At the DFT-LDA level, Y3Sc2AlN6 (C2/m) (remark: doubtful: the gap is so narrow that the bands may be crossed or inverted) shows a calculated band gap of 0.09 eV.
At the HLE17 level, the (100) surface of MgCdS2 (P-4m2) (10.2 Å film) shows an electron affinity of 4.39 eV.
According to PBEsol+D3(BJ), Al3 Au3 S5 Se1 (Cm) has a V/N of 19.0 Å³ per atom.
According to DFT (PBEsol), perovskite MnTiO3 (remark: not the ground state) has a net spin moment of 1.00 μB per atom.
At the HSE06 hybrid DFT level, Ca3 Pt4 Y1 (I4/mmm) shows a DOS near E_F (about ±0.4 eV) of 0.262 states/eV per atom.
At the r²SCAN+rVV10 level, neutral Li in an interstitial position in F1 O1 V1 (P4_12_12) (24-atom cell) shows a total spin magnetic moment of the cell of 17 Bohr magnetons and a maximum local spin moment of 1.784 Bohr magnetons.
At the PET-OMat-S (machine-learned potential) level, Ga replacing Pt in Hf1 Pt1 Rh1 Zn1 (I-4m2) (1 in 8) shows a substitution energy of 1.92 eV.
At the HSE06 hybrid DFT level, Ir replacing Co in Co2 Ga3 Ni1 (P4/mmm) (1 in 8) (remark: doubtful: it includes the strain energy of another functional's geometry) shows a substitution energy of -0.97 eV.
According to HSE06 hybrid DFT, Ca replacing Ba in Ba1 K1 Sb1 (P6_3/mmc) (1 in 12) has a calculated largest spacing between adjacent energy levels near the Fermi level of 0.846 eV and a calculated energy gap between occupied and unoccupied states of 0.846 eV.
According to r2SCAN meta-GGA, an Ag5 Se4 Sr1(100) slab (Immm) (6.3 Å film) has a work function φ of 4.41 eV.
At the AK13 level, Ge2 N2 S1 (Cmc2_1) shows an electron band mass of 0.48 mₑ.
At the r2SCAN meta-GGA level, ordered Hf2.5Zr0.5Fe (Cm) (remark: doubtful: the cells may differ in a second way, such as a distortion that only some of them made, so their differences needn't come from the stated change) shows a formation enthalpy of -0.01 eV atom⁻¹.
According to DFT-LDA, a Bi2 Sn1 Zn1(110) slab (I-42d) (9.1 Å film) has an electron affinity of 4.45 eV.
At the DFT (PBEsol) level, neutral H in an interstitial position in Ag3 Au12 Pd1 (P4/mmm) (32-atom cell) shows a DOS near E_F (about ±0.4 eV) of 0.308 states/eV per atom.
At the MS-PBEl level, SrZn2Al6 (P4/mmm) (remark: doubtful) shows a DOS near E_F (about ±0.4 eV) of 0.405 states/eV per atom.
At the r2SCAN meta-GGA level, a neutral Ge vacancy in Cu9Zn2Ge (P4/mmm) (48-atom cell) shows an average displacement of first-nearest-neighbor atoms away from the defect site of -0.039 angstrom and a largest displacement of a host atom of 0.068 angstrom.
According to TM, a neutral Ge vacancy (site 4 of 6) in Sn3Ge7Si2 (C2) (36-atom cell, from the pure elements) (remark: doubtful: it includes the strain energy of another functional's geometry) has a defect formation enthalpy ΔH_f of 0.97 eV.
At the r2SCAN meta-GGA level, a neutral Ba vacancy defect in Ba2 F2 Ge1 Te2 (P-4m2) (28-atom cell) shows an average displacement of first-nearest-neighbor atoms away from the defect site of 0.379 angstrom and a largest displacement of a host atom of 0.597 angstrom.
At the HSE06 hybrid DFT level, an ordered W0.5Mo0.5Si0.5Ge1.5(010) slab (Cm) (9.8 Å film) (remark: doubtful: it includes the strain energy of another functional's geometry) shows a surface energy per unit area of 2.47 J/m2.
According to DFT-LDA, ordered K0.5Na0.5TcCl6 (R-3m) has a calculated band gap of 0.00 eV.
According to r2SCAN meta-GGA, Li replacing Mg in Ag1 Ga1 Mg1 Pt1 (F-43m) (1 in 8) has a unit cell dimension a of 6.305 angstrom, a mean distance between the dopant and its 8 nearest neighbours of 2.684 angstrom and a volume change per atom of -0.997 %.
According to DFT (PBEsol), a B1 AmP(110) slab (11.9 Å film) has a net spin moment of 3.00 μB per atom.
According to HSE06 hybrid DFT, an ordered Zr0.5Ti0.5B2(11-20) slab (P6/mmm) (4.6 Å film) (remark: doubtful) has a DOS near E_F (about ±0.2 eV) of 0.283 states/eV per atom.
At the PET-OMat-S (machine-learned potential) level, Hf replacing Zr in C1 N2 Nb2 Zr1 (P-3m1) (1 in 4) shows a substitution energy of -0.14 eV.
According to r2SCAN meta-GGA, a neutral Ga vacancy defect in Ga1 Ir3 La2 (R-3m) (24-atom cell) has an average displacement of first-nearest-neighbor atoms away from the defect site of 0.020 angstrom and a largest displacement of a host atom of 0.115 angstrom.
According to rVV10, ordered HfS0.25Se1.5Te0.25 (P3m1) has a DOS near E_F (about ±0.4 eV) of 0.171 states/eV per atom.
According to HSE06 hybrid DFT, a Ge1 Ta1(001) slab (P2_13) (12.7 Å film) (remark: doubtful: it includes the strain energy of another functional's geometry) has a surface energy per unit area of 2.11 J/m2.
According to DFT (PBEsol), Nb3 Ru5 Ti2 (C2/m) has a Debye temperature derived from elastic moduli of 401.5 K.
According to PET-OMAD-S (machine-learned potential), a N1 Ta2(11-20) slab (P-31m) (5.3 Å film) has a surface energy per unit area of 3.08 J/m2.
According to DFT (PBEsol), a Sn1 Ti1 Zr1(10-10) slab (P-62m) (6.4 Å film) has a work function φ of 3.90 eV.
At the HISS level, a neutral Mo vacancy defect in Mo2 Nb1 W5 (C2/m) (24-atom cell) shows a DOS near E_F (about ±0.4 eV) of 0.417 states/eV per atom.
According to r2SCAN meta-GGA, Cd substituting for Sn in Y3RhPd2Sn3 (P31m) (1 in 9) has a DOS near E_F (about ±0.4 eV) of 0.439 states/eV per atom.